First-principles data

Crystal & Space group & System & Functional & Remark & Result \\
\hline
diamond cubic Si & Fd-3m & Pt on Si's site next to Sn on Si's site, net spin 1 μB at charge +1 and 0 μB at charge 0 & DD-r2SCAN & the spin is unsure; such barriers missed their lab check, and real ones can be far lower & hole capture barrier from Marcus theory (initial charge state 0) 0.08 eV \\
hydroxylated monoclinic ZrO2(-111), with 4.5 bridging OH per nm² & - & band of the skeletal bend at Zr bonded to Cl and six O (mixed with the Hf-O stretch of O bonded to Hf and two Zr; bend of OH bonded to Hf and Zr; one mode per cell) at the reacting site after the step O-H* + HfCl4 → O-HfCl3* + HCl, 1.3 nm² cell & DFT-PBEsol & not checked against measurements; the product may have lower forms; rough, from few k-points & in-plane infrared intensity Ix + Iy per cell 220 km/mol \\
amorphous InGaZnO4 quenched at 270 K/ps & - & O atom (bonded to 2 In and 2 Ga; 3.20 Å from the defect) at interstitial H (charge -1; as H on metal; nearest metals In at 1.8 Å, In at 2.8 Å, Zn at 3.1 Å, Ga at 3.1 Å and Zn at 3.3 Å) & DFT-r2SCAN & not checked against measurements; a learned potential made the glass; usually not the lowest form at this charge; without the cell's charged background, about 0.2 eV higher per unit of positive charge; with the core hole its sign may differ & O 1s XPS binding energy shift (initial-state approximation) referenced to the mean of all O sites in the defect-free film 0.18 eV; initial-state O 1s core-level binding energy shift relative to the same atom in the defect-free structure -0.27 eV \\
an isolated pair of neutral Al and Ir atoms & - & lowest electronic state found, spin-unrestricted & scalar-relativistic r2SCAN & spin-contaminated, so the true ground state's may differ & number of spin-up minus spin-down electrons with the atoms 1.2 Å apart 0.00; number of spin-up minus spin-down electrons with the atoms 1.3 Å apart 0.00 \\
Ge (Fd-3m) with Bi on 1.85% of the Ge sites (8.1×10²⁰ cm⁻³) & - & periodic array of neutral dopants, at the undoped r2SCAN lattice, no spin-orbit coupling, conduction band edge taken at L & TASK on r2SCAN geometries & not checked against measurements; the sampled k-points may miss some valleys & Fermi level relative to the conduction band minimum 0.445 eV \\
dried a-SiO2 with strained, exposed Si atoms and 1.4 free OH groups per nm² & - & reacted Ta(NMe2)5 (split into C8H24N4Ta (on O) and C2H6N (on Si)), coverage 0.69 per nm² & r2SCAN on r2SCAN+rVV10 geometries & one small patch, and a learned potential made the glass; the surface is metastable, as it has a lower form; other products may be lower & ΔE_vac relative to the adsorbate-free surface -0.93 eV \\
hydroxyl-terminated hexagonal La2O3(0001) with a surface OH density of 10.0 nm⁻² & - & N atom (in C6H18HfN3; bonded to 2 C and Hf; accepting an H bond from O; one of 3 alike) of the adsorbed product of the step O-H* + Hf(NMe2)4 → O-Hf(NMe2)3* + HNMe2, coverage 0.83 per nm² & r2SCAN ΔSCF on r2SCAN+rVV10 geometries & not checked against measurements; one of several forms of this termination; the surface is metastable, as it has a lower form; the product may have lower forms; a little less sure, as it converged slowly & N 1s binding energy shift relative to N bonded to 2 C and one Hf in gas-phase TDMAH -1.99 eV; N 1s BE shift, final-state part (ref. N bonded to 2 C and Hf in TDMAH gas) -0.86 eV \\
wurtzite Al0.75Sc0.25N with Ga on 8.33% of the cation sites & - & stress-free, one quasi-random Al32Sc12Ga4N48 cell & r2SCAN+rVV10 & - & effective coordination number of aluminum 4.0; average bond length of Al 1.901 angstrom; effective coordination number of gallium 4.0; average bond length of Ga 1.956 angstrom; effective coordination number of scandium 4.0; average bond length of Sc 2.073 angstrom \\
MgO & Fm-3m & interstitial O, in its lowest form at each charge & DFT-r2SCAN & the supercell may bias an open shell's anisotropy; not checked against measurements & minimum principal component of the elastic dipole tensor, charge state +1, Fermi level at the valence band maximum (positive for expansion) 10.3 eV; median eigenvalue of Pij for q = +1 and EF = Ev (positive = lattice expansion) 14.1 eV; maximum principal elastic dipole, charge +1, EF − E_VBM = 0 (positive for expansion) 18.0 eV \\
hydrogen-containing amorphous carbon (36 at.% H, cell formula C96H54) & - & one H2O molecule, at one cell's bottleneck, in a ring of 28 C atoms, centred 1.41 Å from the nearest atom of the undisturbed glass, closest contact H to C 1.91 Å & PBE0-D3(BJ) on r2SCAN+rVV10 geometries & not checked against measurements; the glass is a bond-switching model; for the intact gas, which may also react with the glass & gas permeation barrier, taken as the maximum insertion energy along the easiest path through the glass with respect to the free gas 0.99 eV; activation energy for diffusion, from the most stable site to the top of the easiest path through the glass 1.36 eV \\
one gold atom on an unsupported InSe monolayer with one selenium vacancy on the upper side & - & - & rev-vdW-DF2 on r2SCAN+rVV10 geometries & not checked against measurements & through-sheet diffusion barrier from above, starting at the landing site 1.79 eV; out-of-plane diffusion barrier across the sheet from the bottom side, from the landing site 0.07 eV \\
interstitial H in a stack of orthorhombic Hf0.5Zr0.5O2 between TiN(111) electrodes with 5.6 more O per nm² & - & 2.6 Å inside the electrode from interface 1, 6.3×10¹³ per cm² & DFT-HSE06 & one site in one model; run without spin; not checked against measurements & formation energy at the Fermi energy of the electrode, using the H2 molecule as the chemical potential reference 2.12 eV \\
regular Si-O bond near the interface of SiO2 on Si(001) & - & 0.7 Å into the amorphous SiO2 from interface 1, total charge 0, reaction: among the atoms of Si-O + H2O, a step that breaks O-H and forms Si-O and O-H & RPBE & one path at one site in one model; not checked against measurements & final-state energy on the reaction path, measured from the unreacted neutral site and isolated H2O 1.51 eV \\
tetragonal (P42/nmc) phase of HfO2 doped with Mg on 6.25% of cation sites, with 3.12% of the O sites vacant for charge compensation & - & clamped to the polar phase's (111) plane at +2% biaxial strain, in its own lowest orientation, one quasi-random Hf30Mg2O62 cell & r2SCAN+rVV10 & the tetragonal cell is distorted, and is tetragonal only on average & mass density ρ 9.976 g/cm3; effective polar optical phonon frequency 255 cm⁻¹ \\
rutile TiO2 with 2 Y for Ti and 1 O vacancy in 8 formula units & - & lowest arrangement found, (110) film at -2% biaxial strain, space group Cm, the ideal rutile cell's axes a ≤ b, single domain at 0 K and fixed strain & DFT-PBEsol & the same calculation in r2SCAN+rVV10 missed its lab check; for one orientation of the dopants; the cell is polar, so this may be a frozen ferroelectric's response; its symmetry isn't settled; r2SCAN+rVV10 missed a lab check of how strain shifts anatase's soft mode; undoped rutile TiO2 comes out much too soft & polarisation response to a 1 MV/cm field normal to the film, in the more polarisable sense 1.35 μC cm⁻²; out-of-plane energy storage density at 1 MV/cm (softer polarity) 0.68 J/cm³ \\
a shorted capacitor of polar (Pca21) HfO2 (001) between V-ended VN(111) electrodes & - & 8 cation planes thick, rock-salt VN strained to fit the film, abrupt single-domain model, polarization counted from cubic fluorite, at the interface that the polarization points away from & r2SCAN+rVV10 & not checked against measurements & interface distance d from the film's terminal cations to the electrode's first atomic layer 2.77 angstrom; interface-plane rumpling on the electrode side 0.27 angstrom; areal charge density σ of the nearer electrode half from Bader analysis 4.69 e/nm²; mean Bader charge q_Bader of the film's outermost O -1.34 e; max. height of film O above the film's terminating cation layer 1.72 angstrom \\
bare Ru(0001) & - & reaction MoO2Cl2 → MoOCl2* + O* at a full inhibitor layer of bis(dimethylamino)dimethylsilane (bound by SiMe2(NMe2)2 → SiC6H17N2* + ½ H2; 1.9 per nm²), 1.57 nm² cell, gas at 10 Pa & transition-state theory on rev-vdW-DF2//r2SCAN+rVV10 & not checked against measurements; from a constrained structure, not a true saddle; the adsorbed precursor is ionized, so this holds only at about one per cell; the inhibitors move aside, over an unknown barrier; the product can fall back, so it assumes a further step that takes 1 s; the rate leaves out the wait in a deeper state, so may be far too fast; the top may be a constrained point on the way into the layer; with estimated vibrations & log10 of the site-normalised net rate (s⁻¹) at 250 °C, parallel reactions not considered 3.2; log10 of the site-normalised net rate (s⁻¹) at 400 °C, parallel reactions not considered -0.5; log10 of the site-normalised net rate (s⁻¹) at 550 °C, parallel reactions not considered -2.8 \\
reaction Ni(tmeda)Cl2* → NiCl2* + tmeda* on Ni/Si-terminated NiSi(111) & - & tmeda: tetramethylethylenediamine & r2SCAN+rVV10//rev-vdW-DF2 & this method puts whole depositions too far uphill; may be bound too weakly, as this method favours another spin & surface reaction energy ΔE, each adsorbate in its own cell -1.36 eV \\
rutile TiO2 & P42/mnm & Al on Ti's site next to a vacancy of O, charge +2, spin 1/2, about C1 symmetry, nucleus: O with 2 Ti at 1.86 to 2.12 Å and 1 Al at 1.89 Å, 2.58 Å from the atom with the most spin & r2SCAN on HSE06 geometries & in a test radical the isotropic part was over 25% off the all-electron value & isotropic hyperfine interaction with the oxygen-17 nucleus -9.45 MHz; axial component of the ¹⁷O hyperfine tensor, (A∥ − A_iso)/2 -6.83 MHz \\
AlN(10-10), with one F on each top Al and one H on each top N, after adsorbing 2.2 HF per nm² & - & 0.93 nm² cell & RPBE//r2SCAN+rVV10 & a rebuilt layer, which a real surface needn't reach & vacuum level shift relative to the unmodified surface, referenced to the electrostatic potential deep in the slab -1.37 eV \\
[BaCl(OH)(H2O)7](aq) & - & distorted tricapped trigonal prismatic, singlet & B3LYP-D4/C-PCM with no outer waters & - & bond distance R(Ba–Cl) 3.200 angstrom; minimum Ba–O(H2O) bond distance 2.783 angstrom; longest Ba–O(H2O) bond 2.899 angstrom; Ba–O(hydroxide) bond distance 3.308 angstrom \\
O vacancy near the amorphous Al2O3/amorphous InGaZn4O7 interface & - & 5.1 Å into the amorphous Al2O3 from interface 2, at a site bonded to 3 Al & TASK & one site in one model; a lower structure may be missing; the same calculation in HSE06 missed its lab check & effective correlation energy U_eff at charge state +1 -0.93 eV \\
Ca2HfO4 member of the Ruddlesden-Popper homologous series & - & (001) film at -2% biaxial strain, space group Pbca, the ideal Ruddlesden-Popper cell's axes a ≤ b, single domain at 0 K and fixed strain & r2SCAN+rVV10 with PBEsol's Born charges and ε∞ & not checked against measurements & smallest principal component of the static permittivity tensor 14.5; middle principal value of the diagonalised static permittivity tensor 18.4; largest principal zero-frequency dielectric constant 20.0 \\
gas-phase dissociation ZrCpF2⁺ → ZrCpF + F⁺ & - & - & ωB97M-V//ωB97X-D3(BJ) & not checked against measurements & dissociation energy D_0 17.42 eV \\
amorphous oxide with a metal composition of In:Ga:Zn = 2:1:1 & - & O atom (bonded to 1 Ga and 2 Zn; to 1 In, 1 Ga and 1 Zn without the defect; 2.39 Å from the defect) at an O vacancy (charge +2; the missing O was bonded to 2 In and 2 Zn; nearest metals Zn at 1.8 Å, Zn at 2.1 Å, In at 2.3 Å, In at 2.7 Å and Ga at 3.3 Å) & DFT-r2SCAN & such values missed their lab check; a learned potential made the glass; includes a lasting rearrangement of the glass & nuclear quadrupole coupling constant C_Q of ¹⁷O -4.16 MHz; quadrupolar asymmetry parameter ηQ 0.85 \\
gaseous CuCl(C2Me2) & - & name: (2-butyne)chlorocopper & ωB97M-V without VV10//ωB97X-D3(BJ) & not checked against measurements & static electronic polarizability (αxx + αyy + αzz)/3 12.7 Å³ \\
B substituting for Si at the (131) twin boundary in C54 TiSi2 & - & one solute atom per 0.73 nm², with a the shortest axis and c the longest & RPBE & not checked against measurements & energy change on moving the solute from a substitutional site in bulk TiSi2 to the most stable segregation site -0.92 eV \\
amorphous oxide with a metal composition of In:Ga:Zn = 2:2:1 & - & O atom (bonded to 3 In and 1 Ga at 1.85 to 2.42 Å), defect-free, quenched sample 8 & LAK on r2SCAN geometries & such values missed their lab check; a learned potential made the glass; the sign means little, as η is near 1 & nuclear quadrupole coupling constant C_Q of ¹⁷O -1.99 MHz \\
clean alpha-Al2O3 (0001) & - & reaction HfCl3* → HfCl2* + Cl* (further dissociation; following HfCl4 → HfCl3* + Cl*; the grafted Hf is bonded to three O of the surface), 1.37 nm² cell & RPBE//r2SCAN+rVV10 & not checked against measurements; the initial surface has a lower form & energy of reaction 0.51 eV; reaction energy to the product at the most stable site found -1.16 eV \\
La2Zn5Sn & No. 63 & r2SCAN structure, axes a < c < b & r2SCAN + SOC + Boltzmann transport with a constant mean free path & the same calculation in r2SCAN missed its lab check; the mean Hall coefficient's sign depends on the scattering that is assumed; so anisotropic that a polycrystal's value can lie far from the mean & ordinary Hall coefficient R0 at 295 K in a weak field parallel to a (negative for electron-like carriers) -4.82 ×10⁻¹⁰ m³/C; initial slope dρ_H/dB of the ordinary Hall resistivity for B ∥ b at 295 K (negative if electron-like) 3.30 ×10⁻¹⁰ m³/C; low-field ordinary Hall coefficient RH at 295 K for B ∥ c 0.959 ×10⁻¹⁰ m³/C; direction-averaged ordinary low-field Hall coefficient RH at 295 K (negative for electrons) -0.188 ×10⁻¹⁰ m³/C \\
perovskite CaTiO3 & - & (110) film at 0% biaxial strain, space group P-1, pseudocubic axes a ≤ b & DFT (LDA) & the same calculation in r2SCAN+rVV10 missed its lab check; r2SCAN+rVV10 missed a lab check of how strain shifts anatase's soft mode & soft-mode frequency ωs in the a direction 101 cm⁻¹; b-axis soft-mode frequency 101 cm⁻¹; soft-mode frequency along the c axis 101 cm⁻¹; soft-mode fraction of the ionic dielectric constant along a 0.13; fractional soft-mode contribution to ε_ion along b 0.51; fractional soft-mode contribution to ε_ion along c 0.26 \\
ZrN & Fm-3m & Ru migration by the vacancy mechanism, on Zr's site, paired with a vacancy of Zr & PBEsol on r2SCAN geometries & the same calculation in r2SCAN missed its lab check; a lower path may be missing & diffusion activation energy at constant vacancy concentration 2.60 eV \\